Na2LuScSeS3 (Pm) / DFT (r2SCAN) (remark: without LO-TO splitting) / highest phonon wavenumber at q = 0 (without LO–TO splitting): 298 cm⁻¹
Pt2Si (I4/mmm), -2.4% biaxial strain in the (100) plane / HSE12 (remark: without LO-TO splitting) / highest phonon wavenumber at q = 0 (without LO–TO splitting): 366 cm⁻¹
rhombohedral LaGaO3 (R-3c), at 5 GPa / DFT (PBEsol) (remark: without LO-TO splitting) / highest phonon wavenumber at q = 0 (without LO–TO splitting): 729 cm⁻¹
anti-CdI2-type dititanium monoxide, ε = +2% along [1-100], all other strain components zero / hybrid DFT (HSE06) (remark: without LO-TO splitting) / highest phonon wavenumber at q = 0 (without LO–TO splitting): 491 cm⁻¹
KZn2BO3Cl2 (R32), +1.5% biaxial strain in the (0001) plane, other dimensions held / DFT (r2SCAN) (remark: without LO-TO splitting) / highest phonon wavenumber at q = 0 (without LO–TO splitting): 1240 cm⁻¹
ilmenite-type zinc tin trioxide (No. 148) / DFT (r2SCAN) (remark: without LO-TO splitting) / highest phonon wavenumber at q = 0 (without LO–TO splitting): 633 cm⁻¹
barium iridium rhodium oxide BaIrRhO6 (No. 149), -0.5% uniaxial deformation along [0001] / hybrid DFT (HSE06) (remark: without LO-TO splitting) / highest phonon wavenumber at q = 0 (without LO–TO splitting): 726 cm⁻¹
Mg2LiTlSe4 (Cm) / MACE-MPA-0 (machine-learned potential) (remark: without LO-TO splitting) / highest phonon wavenumber at q = 0 (without LO–TO splitting): 355 cm⁻¹
Ga2S2Se (No. 9), (001) biaxial strain, ε = -3% / Hartree-Fock (remark: without LO-TO splitting) / highest phonon wavenumber at q = 0 (without LO–TO splitting): 435 cm⁻¹
barium iridium zinc nitride Ba2IrZnN (No. 123), ε = +2% along [110], all other strain components zero / DFT (PBEsol) (remark: without LO-TO splitting) / highest phonon wavenumber at q = 0 (without LO–TO splitting): 818 cm⁻¹
cesium sodium zinc phosphide CsNaZn2P2 (No. 164) / PET-OMat-S (machine-learned potential) (remark: without LO-TO splitting) / highest phonon wavenumber at q = 0 (without LO–TO splitting): 307 cm⁻¹
lutetium copper germanide LuCuGe (No. 186) / hybrid DFT (HSE06) (remark: without LO-TO splitting) / highest phonon wavenumber at q = 0 (without LO–TO splitting): 222 cm⁻¹
B27-titanium monoboride / hybrid DFT (HSE06) (remark: without LO-TO splitting) / highest phonon wavenumber at q = 0 (without LO–TO splitting): 792 cm⁻¹
Ru4Sr2Si2AsP (No. 38), -1% uniaxial deformation along [010] / DFT (PBEsol) (remark: without LO-TO splitting) / highest phonon wavenumber at q = 0 (without LO–TO splitting): 400 cm⁻¹
intermetallic IrCuMg4 (No. 123) / DFT (PBEsol) (remark: without LO-TO splitting) / highest phonon wavenumber at q = 0 (without LO–TO splitting): 284 cm⁻¹
AlIn4P4As (No. 44), under biaxial strain of +3% in the (010) plane, other dimensions fixed / PET-OMAD-S (machine-learned potential) (remark: without LO-TO splitting) / highest phonon wavenumber at q = 0 (without LO–TO splitting): 366 cm⁻¹